DFT results

Q: What does r2SCAN on r2SCAN+rVV10 geometries give for a surface Mo atom (bonded to O and 10 Mo, and to N of the adsorbate; 1.1 Å below the adsorbate-free surface's top heavy atom; one of 2 alike) beside reacted Zr(NEtMe)4 (split into C9H24N3Zr (on Mo and O) and C3H8N (on Mo)) on Mo(110) with one threefold-site O atom per two top-layer Mo atoms (2×1 periodicity) (coverage 0.55 × 10¹⁴ cm⁻²) (remark: other products may be lower)?
A: The Q_Bader of Mo (ground state) is 0.37 e, the Bader charge on core-ionised Mo, counting the hole's positive charge is -0.08 e and the difference between the highest and lowest initial-state Mo 3d5/2 shifts of like atoms is 0.15 eV.